Crystal & Symmetry & Method & Result \\
\hline
LaTl$_2$F$_5$ & No. 194 & DFT (PBE) & mean atomic volume 21.2 Å^3/atom \\
Sc2Ni3Si & P63/mmc & DFT (r2SCAN) & compression modulus 156 GPa \\
CsSbF$_6$ & No. 148 & PBE0 & theoretical electronic band gap 8.66 eV \\
KOs$_2$O$_6$H & No. 9 & r2SCAN+rVV10 & theoretical density 6.39 g cm⁻³; E$_{hull}$ (compound itself excluded from the hull) 37 meV/atom; cohesive energy 5.03 eV atom⁻¹ \\